Computed values

PBEsol predicts that indium iron fluoride (InFeF$_{6}$) in P$\bar{1}$, #2 has a ΔH$_{f}$ of -2.31 eV atom⁻¹.
r2SCAN predicts that Cu2AlGaS4 in I-4 (remark: without LO-TO splitting) has a top zone-centre optical mode of 437 cm⁻¹.
GFN1-xTB (tight binding) predicts that ordered AlP$_{0.6}$As$_{0.4}$ in R3m, #160 (-2.4% biaxial strain in the (0001) plane) has a V/N of 20.7 A^3/atom.
TPSS predicts that ordered Sr$_{0.75}$Ca$_{0.25}$Cl$_{2}$ in Pm$\bar{3}$m, #221 has a ΔH$_{f}$ of -2.53 eV atom⁻¹.
vdW-DF2 gives TiTaSiC$_{3}$ in P3m1, #156 a near-Fermi-level density of states (DOS, window half-width ≈ 0.2 eV) of 0.394 states/eV per atom.
HSE06 gives yttrium zirconium titanium nitride (Y$_{3}$ZrTi$_{2}$N$_{6}$) in C2/m, #12 a V/N of 12.1 A^3/atom.
HSE06 gives CuHg2InSe4 in I-4 a theoretical bandgap of 0.29 eV.
HISS predicts that intermetallic Pt$_{3}$Ag$_{2}$Cu in P$\bar{3}$m1, #164 has a near-Fermi-level density of states (DOS, window half-width ≈ 0.2 eV) of 0.283 states/eV per atom.
MACE-MPA-0 (machine-learned potential) gives Sr3Al2O6 in I4/mmm a V/N of 13.2 A^3/atom.
PBEsol gives intermetallic ZrAgSn in P6$_{3}$mc, #186 (remark: without LO-TO splitting) a top zone-centre optical mode of 196 cm⁻¹.
Hartree-Fock gives silver manganese indium sulfide (AgMnInS$_{3}$) in P1, #1 (+1% biaxial strain in the (001) plane) a V/N of 27.5 A^3/atom.
r2SCAN predicts that intermetallic WCoIr in Imm2, #44 has a ΔH$_{f}$ of -0.07 eV atom⁻¹.